Formula  Space group  System  Theory  Result
AlMnKF6  Imma  -  PBE+U  maximum local spin moment 4.680 Bohr magnetons
ZnHgPb6Se8  P2/m  (001) plane strained biaxially by +1.2%  GFN1-xTB (tight binding)  energy relative to the unstrained structure 1.921 meV per atom; average in-plane stress (tensile positive) 1.030 GPa